Computed values

dimerized Si(100)-(2×1) surface saturated with one H atom per dimer atom, reaction Si-H* + SiH3Cl → Si-Cl* + SiH4, A = 1.18 nm² per cell by r²SCAN+rVV10 -> Si–Cl separation at the saddle point for the bond that forms 2.66 Å, Si–H separation at the saddle point for the bond that forms 1.62 Å, dTS(Si–H) of the bond cleaved in the reaction 1.66 Å, dTS(Si–Cl) of the bond cleaved in the reaction 2.48 Å, lower bound for the imaginary normal-mode frequency of the first-order saddle point 253 1/cm, ZPE correction to the transition-state energy, relative to the separated reactants -0.01 eV